First-principles data

| crystal | space group | system | lab value | functional | remark | result |
|---|---|---|---|---|---|---|
| NaSbSe₂ | R3̄m | - | - | DFT (PBE) | - | cell volume per atom 26 Å3/atom |
| C15 ZrZn₂ | Fd3̄m | -2% uniaxial strain along [001] | unstrained ZrZn2 (cubic Laves, MgCu2 type, Fd-3m): band gap 0 eV (a metal, no gap) | optB88-vdW | - | calculated band gap 0.0 eV |
| BiSbTe3 | Cm | - | - | PBE+D3(BJ) | - | formation energy from the elements -0.1 eV/atom |
| In₂GaPAs₂ | P3m1 | +3% uniaxial strain along [0001] | - | SevenNet-l3i5 (machine-learned potential) | without LO-TO splitting | top zone-centre optical mode 321 cm^-1 |